transition-state theory on RPBE//r²SCAN+rVV10 run on OH-functionalized amorphous SiO2 at 4.1 OH/nm², etch step (*O)2Si(OH)2 + H2O(g) + H2O(g) → (*O)Si(OH)3 + *OH + H2O(g) (H2O breaking the Si-O back bond, with a second H2O as the proton's relay; once the site has reacted with 1 H2O), Si center with Si-O distances of 1.62, 1.63, 1.63 and 1.64 Å before reaction, 1.63 Å bond cleaved, 1.45 nm² simulation cell (remark: r2SCAN+rVV10 missed its lab check on barriers; a higher saddle may lie on the way; one patch of a glass that a learned potential made; one site of one small amorphous model; the surface is metastable, as it has a lower form) finished: log10 of the rate constant in s⁻¹ for passage from the adsorbed state through the TS at 25 °C = -16.8, log10 of the rate constant in s⁻¹ for passage from the adsorbed state through the TS at 250 °C = -5.0, log10 of the rate constant in s⁻¹ for passage from the adsorbed state through the TS at 600 °C = 1.1